DFT results

crystal & case & method & remark & minimum bond distance r$_{min}$(Ru–Ru) [Å] & longest Ru–Ru bond length [Å] & surface–adsorbate Ru–N bond length [Å] \\
\hline
bare Ru(0001) surface & surface Ru atom (bonded to 9 Ru, and to N of the adsorbate; 0.1 Å above the adsorbate-free surface's top heavy atom) beside reacted SiH2(NMe2)2 (split into C4H13N2Si (on Ru) and H (on Ru)), coverage 0.99 per nm² & r2SCAN+rVV10 & other products may be lower & 2.61 & 2.78 & 2.23 \\